formula, space group, system, theory, result, lab value
ordered Hf0.5Ti2.5CN2, "Pmm2, orthorhombic", "Zr incorporated on the Ti sublattice (site 5 of 5), site fraction 1/20", r2SCAN, lattice parameter along the a axis 3.074 Å; lattice parameter b 4.332 Å; length of lattice vector c 9.221 Å; mean dopant-site bond length (CN = 6) 2.214 Å; relative change in volume per atom 1.153 %, -
Mo3GaSe3, P63/m, "Zn substituting for Ga, 1 in 4", r2SCAN, lattice parameter along the a axis 8.788 Å; length of lattice vector c 4.508 Å; mean dopant-site bond length (CN = 12) 3.434 Å; relative change in volume per atom 0.499 %, -
Ga4Al2AsSb5, P1, "Sn substituting for Ga (next to 4 Sb), 1 in 12", r2SCAN, lattice parameter along the a axis 6.109 Å; lattice parameter b 7.460 Å; length of lattice vector c 8.662 Å; mean dopant-site bond length (CN = 4) 2.822 Å; relative change in volume per atom 2.167 %, -
Cu2Al5, R-3m, "Ga substituting for Al (next to 12 Al), 1 in 35", r2SCAN, lattice parameter along the a axis 2.786 Å; length of lattice vector c 45.22 Å; mean dopant-site bond length (CN = 12) 2.815 Å; relative change in volume per atom 0.058 %, -
PtCoFe6, "P4/mmm, tetragonal", "Mn incorporated on the Fe sublattice (site 3 of 3), 8.33% Mn doping", PBEsol, lattice parameter along the a axis 4.049 Å; length of lattice vector c 5.756 Å; mean dopant-site bond length (CN = 8) 2.541 Å; relative change in volume per atom 0.094 %, -
Ga3P2As, "C222, orthorhombic", -, r2SCAN, lattice parameter along the a axis 5.520 Å; lattice parameter b 16.57 Å; length of lattice vector c 5.526 Å, -
Sr2Ba3Sb3, "P63/mcm, hexagonal", -, r2SCAN, lattice parameter along the a axis 9.936 Å; length of lattice vector c 7.612 Å, -
Hf2Zr2S3Se5, Pm, "Ti substituting for Zr (next to 1 S and 5 Se), 1 in 4", r²SCAN+D3(BJ), lattice parameter along the a axis 6.400 Å; lattice parameter b 3.696 Å; length of lattice vector c 12.12 Å; mean dopant-site bond length (CN = 6) 2.560 Å; relative change in volume per atom -1.836 %, -
Zr3Te2, I4/mmm, "Se substituting for Te, 1 in 10", r²SCAN+D3(BJ), lattice parameter along the a axis 3.734 Å; length of lattice vector c 18.00 Å; mean dopant-site bond length (CN = 5) 2.769 Å; relative change in volume per atom -1.174 %, -
In2ZnZr3, "P4/mmm, tetragonal", -, r2SCAN, lattice parameter along the a axis 3.120 Å; length of lattice vector c 12.76 Å, -
Nb3Si2, "P4/mbm, tetragonal", "Ti incorporated on the Nb sublattice (6-fold site), site fraction 1/18", r2SCAN, lattice parameter along the a axis 6.727 Å; length of lattice vector c 3.500 Å; mean dopant-site bond length (CN = 6) 2.628 Å; relative change in volume per atom -0.278 %, -
AlFe2B2 MAB phase, -, "Zn incorporated on the Al sublattice, 10% Zn doping", PBEsol, lattice parameter along the a axis 2.890 Å; lattice parameter b 10.99 Å; length of lattice vector c 2.799 Å; mean dopant-site bond length (CN = 2) 2.252 Å; relative change in volume per atom 0.210 %, -
ordered In0.625Ga0.375P0.75As0.25, "Pm, monoclinic", -, r2SCAN, lattice parameter along the a axis 7.091 Å; lattice parameter b 4.089 Å; length of lattice vector c 13.62 Å, -
AlB2-type ZrB2, -, -, PBEsol, lattice parameter along the a axis 3.154 Å; length of lattice vector c 3.508 Å, "a = 3.169, c = 3.532 Å (C32)"
alpha-SnO, -, "Ag incorporated on the Sn sublattice, site fraction 1/16", r²SCAN+rVV10, lattice parameter along the a axis 3.771 Å; length of lattice vector c 4.683 Å; mean dopant-site bond length (CN = 4) 2.464 Å; relative change in volume per atom -2.852 %, -
SiN2, Pa-3, "Na substituting for Si, 1 in 16", r2SCAN, lattice parameter along the a axis 4.478 Å; mean dopant-site bond length (CN = 6) 2.123 Å; relative change in volume per atom 2.610 %, -
chalcopyrite InAgS2, -, "Sc incorporated on the Ag sublattice, site fraction 1/8", r2SCAN, lattice parameter along the a axis 5.921 Å; length of lattice vector c 11.44 Å; mean dopant-site bond length (CN = 4) 2.486 Å; relative change in volume per atom 1.829 %, -
GaCoIrV, "F-43m, cubic", "Au incorporated on the Co sublattice, site fraction 1/8", r2SCAN, lattice parameter along the a axis 5.967 Å; mean dopant-site bond length (CN = 8) 2.665 Å; relative change in volume per atom 1.810 %, -
Zn3SbI3, "Pm, monoclinic", -, r2SCAN, lattice parameter along the a axis 7.213 Å; lattice parameter b 4.402 Å; length of lattice vector c 7.560 Å, -
K2HSBr, "P21/m, monoclinic", -, HSE06, lattice parameter along the a axis 6.660 Å; lattice parameter b 4.860 Å; length of lattice vector c 9.060 Å, -
RhV3Nb2, "P63/mmc, hexagonal", "Mo incorporated on the vanadium sublattice, 16.7% Mo doping", r2SCAN, lattice parameter along the a axis 5.021 Å; length of lattice vector c 8.427 Å; mean dopant-site bond length (CN = 6) 2.558 Å; relative change in volume per atom 1.500 %, -
Al2NiO4, "I41/amd, tetragonal", "As incorporated on the Al sublattice, site fraction 1/8", PBEsol, lattice parameter along the a axis 5.765 Å; length of lattice vector c 8.139 Å; mean dopant-site bond length (CN = 6) 2.071 Å; relative change in volume per atom 2.950 %, -
NbWSe2Te2, Cm, "Bi substituting for Se (site 1 of 4), 25% Bi", r²SCAN+rVV10, lattice parameter along the a axis 28.74 Å; lattice parameter b 3.449 Å; length of lattice vector c 6.038 Å; mean dopant-site bond length (CN = 3) 2.951 Å; relative change in volume per atom 1.662 %, -
SnAl3Pt4Y2, "C222, orthorhombic", "Cu incorporated on the Pt sublattice (site 1 of 3), site fraction 1/12", PBEsol, lattice parameter along the a axis 5.993 Å; lattice parameter b 5.877 Å; length of lattice vector c 10.59 Å; mean dopant-site bond length (CN = 4) 2.443 Å; relative change in volume per atom 0.058 %, -